DFT results

Calculations on OH⁻ attack on a Si(OH)2F-OSi(OH)3 cluster representing SiO2 with Si–O bond rupture in aqueous medium (1 further explicit water, etchant at 1 mol/L, associative path) with LC-ωPBE-D3(BJ)/SMD//B3LYP-D4 (remark: this method missed its lab check; with so few waters the separated reactants lie too high, so the etchant seems too reactive) yield a Gibbs energy barrier at 25 °C (largest rise from the reactants or any minimum reached first) of 40.9 kJ/mol and a log10 of the Eyring rate per bond in s⁻¹ (25 °C, 1 mol/L of etchant) of 5.6. Calculations on the aqueous cleavage of the Si-O bond of Si(OH)3-OB(OH)2 (a cluster model of borosilicate glass) by water (helped by H3PO4) (3 further explicit waters, etchant at 1 mol/L, associative path) with LC-ωPBE-D3(BJ)/SMD//B3LYP-D4 (remark: this method missed its lab check) yield a Gibbs energy barrier at 25 °C (largest rise from the reactants or any minimum reached first) of 70.7 kJ/mol and a log10 of the Eyring rate per bond in s⁻¹ (25 °C, 1 mol/L of etchant) of 0.4. With ωB97M-V/SMD//B3LYP-D4, we obtain for SiO2 etching by aqueous HF2⁻ plus NH4⁺ (cluster Si(OH)F2-OSi(OH)3, Si-O bond broken) (3 further explicit waters, etchant at 1 mol/L, its parts already together, associative path) (remark: this method missed its lab check) a Gibbs energy barrier at 25 °C (largest rise from the reactants or any minimum reached first) of 36.1 kJ/mol and a log10 of the Eyring rate per bond in s⁻¹ (25 °C, 1 mol/L of preassociated etchant) of 6.5. Calculations on the aqueous cleavage of the Si-N bond of Si(NH2)2F-NHSiH3 (a cluster model of silicon nitride) by H2O2 (keeping its O-O bond) (3 further explicit waters, etchant at 1 mol/L, an alternative to the lowest path found, associative path) with PBE0-D3(BJ)/SMD//B3LYP-D4 (remark: this method missed its lab check; a structure keeps a stray imaginary mode; ωB97M-V's Si-N barriers are far below those from measured etch rates) yield a Gibbs energy barrier at 25 °C (largest rise from the reactants or any minimum reached first) of 49.8 kJ/mol. With r2SCAN-D4/SMD//B3LYP-D4, we obtain for Si–O scission by 2 HF(aq) in the Si(OH)2F-OSi(OH)3 cluster representing SiO2 (3 further explicit waters, etchant at 1 mol/L, its parts already together, associative path) (remark: this method missed its lab check) a Gibbs energy barrier at 25 °C (largest rise from the reactants or any minimum reached first) of 30.2 kJ/mol and a log10 of the Eyring rate per bond in s⁻¹ (25 °C, 1 mol/L of preassociated etchant) of 7.5. Calculations on Ge–O bond cleavage in Ge(GeH3)3–OH (germanium cluster model) by HCl in aqueous solution (3 further explicit waters, etchant at 1 mol/L, its parts already together, direct path with no adduct) with ωB97M-V/SMD//B3LYP-D4 (remark: this method missed its lab check) yield a Gibbs energy barrier at 25 °C (largest rise from the reactants or any minimum reached first, even off the path) of 36.3 kJ/mol and a log10 of the Eyring rate per bond in s⁻¹ (25 °C, 1 mol/L of preassociated etchant) of 6.4. With ωB97M-V/SMD//B3LYP-D4, we obtain for the aqueous hydrolysis of the germanium model compound GeH(GeH3)(OH)-GeH3 at the Ge-Ge bond (3 further explicit waters, in pure water, direct path with no adduct) (remark: this method missed its lab check; ωB97M-V's barriers for Ge and SiGe are far above those from measured etch rates) a Gibbs energy barrier at 25 °C (largest rise from the reactants or any minimum reached first) of 141.8 kJ/mol and a log10 of the Eyring rate per bond in s⁻¹ (25 °C, in pure water) of -12.0. With ωB97M-V/C-PCM//B3LYP-D4, we obtain for the aqueous cleavage of the Si-O bond of SiF2-O in the ring SiF2O(SiH2O)2 (a cluster model of strained SiO2) by water (3 further explicit waters, in pure water, associative path) (remark: this method missed its lab check) a Gibbs energy barrier at 25 °C (largest rise from the reactants or any minimum reached first) of 45.5 kJ/mol and a log10 of the Eyring rate per bond in s⁻¹ (25 °C, in pure water) of 4.8. Calculations on aqueous acid attack by H3O⁺ on cluster-modeled InAs (In(OH)2(H2O)-AsH2) with hydrolytic In-As bond rupture (3 further explicit waters, etchant at 1 mol/L, hydrolysis) with ωB97M-V/SMD//B3LYP-D4 (remark: this method missed its lab check; the metal has fewer neighbors than in many solids, so may react far more easily than its film; the metal may hold too few waters; ωB97M-V's barriers on metals are below measured ones) yield a Gibbs energy barrier at 25 °C (largest rise from the reactants or any minimum reached first) of 105.7 kJ/mol and a log10 of the Eyring rate per bond in s⁻¹ (25 °C, 1 mol/L of etchant) of -5.7. With ωB97M-V/SMD//B3LYP-D4, we obtain for the aqueous cleavage of the Ti-N bond of Ti(OH)3-NHTi(OH)3 (a cluster model of the oxidised surface of a nitride of Ti) by H2PO4⁻ (3 further explicit waters, etchant at 1 mol/L, a path on which the metal first binds the new group) (remark: this method missed its lab check; the metal has fewer neighbors than in many solids, so may react far more easily than its film; the metal may hold too few waters; ωB97M-V's barriers on metals are below measured ones; forms with a further bridge, which can be much lower, were left out) a Gibbs energy barrier at 25 °C (largest rise from the reactants or any minimum reached first) of 33.9 kJ/mol and a log10 of the Eyring rate per bond in s⁻¹ (25 °C, 1 mol/L of etchant) of 6.8. Calculations on B–F bond cleavage in [BF3-F]⁻ by OH⁻ in aqueous solution (3 further explicit waters, etchant at 1 mol/L, direct path with no adduct) with ωB97M-V/C-PCM//B3LYP-D4 (remark: this method missed its lab check; continuum solvation is poor at so high a charge) yield a Gibbs energy barrier at 25 °C (largest rise from the reactants or any minimum reached first) of 198.0 kJ/mol and a log10 of the Eyring rate per bond in s⁻¹ (25 °C, 1 mol/L of etchant) of -21.9. With LC-ωPBE-D3(BJ)/SMD//B3LYP-D4, we obtain for the cleavage of the Ge-H bond in GeH(GeH3)(OH)-H (Ge cluster model) by aqueous OH⁻ (3 further explicit waters, etchant at 1 mol/L, an alternative to the lowest path found, associative path) (remark: this method missed its lab check; ωB97M-V's barriers for Ge and SiGe are far above those from measured etch rates) a Gibbs energy barrier at 25 °C (largest rise from the reactants or any minimum reached first) of 120.1 kJ/mol.